| Compound | Space group | Theory | Result |
|---|---|---|---|
| Co5AlSi2(010) | Immm, no. 71 | DFT (r2SCAN) | surface energy σ 2.04 J m⁻² |
| Ti6Mn9Ga2Si | R-3m, no. 166 | DFT (r2SCAN) | D_calc 6.15 g/cm^3; cohesive energy 4.02 eV/atom; density of states at the Fermi level 0.685 per eV per atom |